Simulation summary

crystal & space group & case & theory & remark & result \\
\hline
the reaction Ru(cyclo[CH2CHCHCHCHCH])(PhEt)* → Ru(PhEt)* + cyclo[CH2CHCHCHCHCH]* on Ru(10-11) & - & PhEt: ethylbenzene & harmonic transition-state theory on rev-vdW-DF2 & this method missed its lab check on barriers; the saddle is mainly another motion than the bond's breaking & log₁₀(k_−1/s⁻¹), reverse step, per site with θ = 1 for each reacting adsorbate, T = 300 °C 9.5 \\
an O vacancy with 2 N in place of 2 O beside it near the interface of amorphous SiO2 on amorphous InGaZnO4 (model 2) & - & 2.3 Å into the amorphous InGaZnO4 from interface 1 & TASK & one site in one model; the glass itself may hold the carrier; involves a charge at which two N have bonded as N2 or its anion; the defect moves or rebonds away from this site; includes a wider rearrangement of the stack; an unsure charge correction; its depth differs with its charge; the same calculation in HSE06 missed its lab check & defect level (+5/0) above EV of a-InGaZnO₄ 1.62 eV \\
Zn solute at the Σ11 (113)/[11̄0] symmetrical tilt grain boundary of bcc Mo & - & substituting on the most open Mo site, one solute atom per 0.99 nm² & r²SCAN & this method missed its lab check & segregation energy ΔE_seg from a bulk Mo substitutional site (negative if bound) -0.41 eV \\
bcc Fe & - & Ga_Fe & PBEsol & the same calculation in RPBE missed its lab check & defect relaxation volume 1.9 Å³; biaxial strain coefficient of the formation energy, (110) plane, tensile strain positive -33 meV/%; ∂E_form/∂ε for [100] uniaxial loading with free lateral relaxation, tensile strain positive -8 meV/% \\
Mg atom inserted into amorphous Ta₃₆Si₁₄N₅₀ & - & relaxed from the largest voids, mean over sites & RPBE on r²SCAN geometries & the same calculation in r2SCAN missed its lab check; a learned potential made the glass; some hops end in hardly any well; the glass settled further at some sites; an estimate, as the glass settled further at some sites; single hops understate the barrier to diffusion & dissolution energy at the saddle point of the lowest-barrier hop, relative to bulk Mg 1.60 eV \\
alpha-Al₂O₃ & R3̄c & C_O, net spin 0 μB at charge +4 and 1 μB at charge +3 & HISS & it has rearranged away from the named sites; the same atoms are lower as another defect; an unsure charge correction; such barriers missed their lab check, and real ones can be far lower & classical barrier to hole trapping by the defect in charge state +3, from configuration-coordinate curves 0.01 eV; Marcus barrier for hole capture in charge state +3 0.00 eV \\
reaction Ir(MeCp)(cod)* → Ir(cyclo[CCH2CH2CHCHCH2CH2CH])(MeCp)* + H* on Ir(211) precovered with 7.7 CO per nm² & - & 1.82 nm² cell, cod: 1,5-cyclooctadiene & RPBE//rev-vdW-DF2 & - & TS energy vs. gas-phase reactant 5.20 eV \\
the gas-phase oxidative addition Rh(C2H4)2(acac) + H2O → RhH(C2H4)2(acac)(OH) & - & acac: acetylacetonate & ωB97X-D3(BJ) & - & change in zero-point energy on reaction 1.5 kJ/mol \\
orthorhombic (Pca2_1) Hf₀.₅Zr₀.₅O₂(001) ferroelectric capacitor with Mo(110) electrodes at zero bias & - & 8 cation planes thick, ordered alloy, bcc Mo strained to fit the film, abrupt single-domain model, polarization counted from cubic fluorite, with Ta in place of all the outermost cations and 1/2 O added for each outermost cation at its top interface, polarized away from the top interface & PBEsol on r²SCAN+rVV10 geometries & not checked against measurements & change in the top electron barrier on going from the stoichiometric to the off-stoichiometric interface 0.51 eV \\
rutile SnO₂ & P4₂/mnm & nearest-neighbor Ga_Sn–Va_O pair, charge +2, spin 1/2, about Cs symmetry, nucleus: Ga with 5 O at 1.84 to 2.19 Å, part of the defect, 2.19 Å from the atom with the most spin & DD-PBE0 on HSE06 geometries & the isotropic part lacks core polarization & isotropic hf interaction constant a of ⁶⁹Ga -28.8 MHz; axial hyperfine coupling constant b of ⁶⁹Ga (with A∥ = a + 2b) -1.07 MHz \\
bare Rh(111) & - & band of the torsion of CH3 bonded to two Rh (one mode per cell) at the reacting site after the step AlMe3 → AlMe2* + Me*, 1.0 nm² cell & rev-vdW-DF2 & not checked against measurements; the product may have lower forms & out-of-plane IR intensity per cell 0.0 km/mol \\
elementary step HI* → H* + I* on the (110) surface of RhAl terminated by both Al and Rh, pre-covered with 7.9 P per nm² & - & 1.01 nm² cell & optB88-vdW//rev-vdW-DF2 & the same calculation in rev-vdW-DF2 missed its lab check on clean surfaces' barriers; the surface itself rearranges; the layer rearranges into a lower form than its reference; the layer has a lower arrangement that the search missed; the search may have missed a lower arrangement of the layer; the products may have a lower form, or attract; no saddle, as the path falls straight to the products; a reactant or product has no intact minimum & proposed-path E_max relative to infinitely separated product adsorbates 0.49 eV \\